DFT results

Crystal, Symmetry, System, Theory, Remark, Result
(11-20) Ta2NbWC3 surface, R3m, 7.7 Å film, HSE, doubtful: it includes the strain energy of another functional's geometry, surface energy 3.5 J/m2
TaNbW6, Imm2, "(010) surface, 6.7 Å film", r2SCAN+SOC, -, density of states within about 0.2 eV of the Fermi level 0.867 states/eV per atom
Pt2Ag, P-3m1, -, GGA-PBEsol, -, computed band gap 0.0 eV
InGa3P4, Amm2, "Ge-on-P substitution (Ge_P) (next to 4 Ga), 1 in 16", r2SCAN+SOC, -, computed widest gap near the Fermi level 1.414 eV; computed gap between filled and empty levels 0.000 eV
Nb6IrSn, Pm-3, "Pb-on-Sn substitution (Pb_Sn), 1 in 4", r²SCAN, -, density of states within about 0.4 eV of the Fermi level 0.994 states/eV per atom
Ge4SSe3, Pm, "I-on-S substitution (I_S) (site 1 of 2), 1 in 4", rev-vdW-DF2, doubtful: it includes the strain energy of another functional's geometry, substitution energy 0.9 eV
Ag2HgSiS2Se2, C2, "Sb-on-Se substitution (Sb_Se), 1 in 8", WC, doubtful: it includes the strain energy of another functional's geometry, substitution energy 1.3 eV
(010) InGa4As4Sb surface, Cm, 4.1 Å film, HISS, -, computed band gap 2.2 eV
VRu3Te6, R-3, -, GGA-PBEsol, -, density 8.561 g/cm³; mean distance to the nearest neighbour 2.583 Å; lattice constant a 6.964 Å; lattice constant c 15.51 Å; mean distance from Ru to its 6 nearest neighbours 2.638 Å; mean distance from V to its 6 nearest neighbours 2.658 Å
(100) TaNbSn surface, I4mm, 7.0 Å film, SevenNet-l3i5 (machine-learned potential), -, surface energy 1.5 J/m2
ScPoBr, Pmmn, "neutral antisite Po on the Sc sublattice (Po_Sc), 24-atom cell", r2SCAN+D3(BJ), -, mean outward shift of the defect site's first shell of neighbours 0.211 Å; largest shift of a host atom 0.321 Å
SrIn2SnO6, -, "(11-20) film, about 11 Å thick (on the ordered crystal's own axes), with S for the outermost O", GGA-PBEsol, -, computed smallest direct gap 1.613 eV